DFT results

Compound; Symmetry; Case; Functional; Remark; Result
ErAgS2 (erbium silver sulfide); #109; -; PBEsol; -; "cell parameter a 5.326 Å; c lattice constant 11.48 Å; ρ 6.920 g cm⁻³; average nearest-neighbor distance ⟨dNN⟩ 2.666 Å"
Zr2PdSi2 (zirconium palladium silicide); #71; -; PBEsol+DMFT; -; "largest screened d-shell local moment in the paramagnetic phase 0.012 Bohr magnetons; highest instantaneous on-site magnetic moment of the d electrons 0.794 Bohr magnetons; quasiparticle mass enhancement factor m*/mb 1.006"
CsRbBrI; P4/mmm; -1% uniaxial strain along [100]; PET-OMAD-S (machine-learned potential); -; atomic volume 48.4 A^3/atom
intermetallic Ta4Au; #69; -; MACE-MPA-0 (machine-learned potential); without LO-TO splitting; highest phonon wavenumber at q = 0 (without LO–TO splitting) 136 cm^-1